| Compound | Space group | System | Method | Remark | Result |
|---|---|---|---|---|---|
| TaW4S8Se2 | Cm | atomically thin sheet, 1 layer thick | r2SCAN+D3(BJ) | - | E_vac − EF 5.73 eV |
| ScInGa2N4 | C2/m | (010) surface, 6.3 Å film | DFT-LDA | - | calculated smallest direct gap 0.317 eV |
| B4PAsSb2 (11-20) surface | R3m | thickness t = 7.0 Å | HISS | - | calculated smallest direct gap 1.736 eV |
| KLiCu2Br4 | I222 | (001) surface, 8.3 Å film | GGA-PBEsol | - | ionization energy 5.43 eV |
| Sn2Ge2S3Se5 | Pm | atomically thin sheet, 1 layer thick | HSE06+D3 | doubtful | ionization energy 6.60 eV |
| RuPdAs (110) surface | F-43m | thickness t = 12.1 Å | r²SCAN | - | calculated bandgap energy 0.00 eV |
| NiSi2 | I4/mmm | neutral Ni-site vacancy, 24-atom supercell at -0.75% (001) epitaxial strain | GGA-PBEsol | - | avg. 1NN radial relaxation around the defect (+ outward, − inward) -0.090 angstrom; greatest distance moved by any host atom 0.109 angstrom |
| K2PtCl6-type Rb2HfCl6 | - | Ta incorporated on the Hf sublattice, substituted fraction x = 1/4 | MACE-MPA-0 (machine-learned potential) | - | ΔE_sub 3.05 eV |